At the HSE06 hybrid DFT level, K2PuSnBr8 (space group P2/m, no. 10) shows a calculated band gap E_g of 0.12 eV.
According to r2SCAN meta-GGA, Ti8C3ON4 (space group R-3m, no. 166) has a width of the photon-energy range with hyperbolic dispersion of 0.00 eV and an absorptive part ε_2 of the interband dielectric function averaged from 800 to 2500 nm of 28.
According to r2SCAN meta-GGA, LaNi2Sn (space group Pnma, no. 62) has an average volume of lanthanum atoms by Bader partitioning of 22.6 Å³, an average volume of nickel atoms by Bader partitioning of 16.6 Å³ and an average volume of tin atoms by Bader partitioning of 22.7 Å³.
According to r2SCAN meta-GGA, ZnSiP (space group C2/m, no. 12) has a V_zz(Zn) of 13.8 ×10²¹ V/m², an asymmetry parameter of the electric field gradient at Zn of 0.05, an absolute value of the nuclear quadrupole coupling constant of zinc of 40.6 MHz, a maximum zinc nuclear quadrupole resonance (NQR) frequency of 12.2 MHz, a V_zz(Si) of 1.54 ×10²¹ V/m² and an asymmetry parameter of the electric field gradient at Si of 0.08.